First-principles data

We ran transition-state theory on HSE06-D3(BJ)//r²SCAN+rVV10 on the reaction O-[C6H15Si]* + Hf(NMe2)4 → O-Hf(NMe2)3* + [C6H15Si]NMe2 (Hf(NMe2)4 = tetrakis(dimethylamido)hafnium) at a full inhibitor layer of butyl(dimethylamino)dimethylsilane (bound by SiMe2(nBu)(NMe2) + H* → SiC6H15* + C2H7N; 2.5 per nm²), less one molecule per cell, on amorphous HfO₂ surface with an OH density of 6.7 nm⁻² (surface cell area 1.19 nm², p = 10 Pa) (remark: not checked against measurements; from a constrained structure, not a true saddle; one patch of a glass that a learned potential made; with estimated vibrations) and found that its log10 of the rate constant of the reaction from the adsorbed state in s⁻¹ (250 °C) is -5.2.